DFT results

Calculations on interstitial Li in zinc indium gallium oxide (ZnInGaO4) (space group R3m) (ordered cell, defect charge +1) with DFT (PBEsol) yield a lithium–oxygen separation for the 4th to 5th closest neighbouring oxygen atoms of 2.53 Å, a k_stretch(Li–O) for the 4th–5th nearest O of -0.9 eV/Å², an interatomic distance r(Li–O) to the 6th closest O atom of 2.54 Å and a k_stretch(Li–O) for the 6th nearest O of -0.9 eV/Å².
Calculations on interstitial Li in cubic In2O3 (charge state +1) with DFT (PBEsol) yield a d_Li–O (2 nearest O) of 1.83 Å, a radial force constant kr between Li and each of its 2 nearest O neighbours of 4.3 eV/Å², an interatomic distance r(Li–O) to the 3rd through 4th closest O atoms of 2.07 Å, a Li–O bond-stretching force constant k (3rd–4th closest O atoms) of 0.3 eV/Å², a dNN(Li–In) of 2.54 Å and a Li–In stretching force constant for the nearest In atom of 3.3 eV/Å².
With hybrid DFT (HSE06), we obtain for interstitial Li in periclase (MgO) (charge state +1) a d_Li–O (4 nearest O) of 1.78 Å, a radial force constant kr between Li and each of its 4 nearest O neighbours of 5.6 eV/Å², a d_Li–Mg (4 nearest Mg) of 2.06 Å and a radial force constant kr between Li and each of its 4 nearest Mg neighbours of 5.8 eV/Å².
With DFT (PBEsol), we obtain for Li incorporated on the Al sublattice in α-Al2O3 (charge state -2) a d_Li–O (3 nearest O) of 1.91 Å, a radial force constant kr between Li and each of its 3 nearest O neighbours of 2.1 eV/Å², a lithium–oxygen separation for the 4th to 6th closest neighbouring oxygen atoms of 2.17 Å and a k_stretch(Li–O) for the 4th–6th nearest O of -0.6 eV/Å².
With hybrid DFT (HSE06), we obtain for interstitial Li in wurtzite ZnO (space group P63mc) (charge +1) a d_Li–O (3 nearest O) of 1.92 Å, a radial force constant kr between Li and each of its 3 nearest O neighbours of 2.0 eV/Å², a d_Li–Zn (3 nearest Zn) of 2.42 Å, a radial force constant kr between Li and each of its 3 nearest Zn neighbours of 2.7 eV/Å², a lithium–zinc separation for the 4th to 6th closest neighbouring zinc atoms of 2.45 Å and a k_stretch(Li–Zn) for the 4th–6th nearest Zn of 2.5 eV/Å².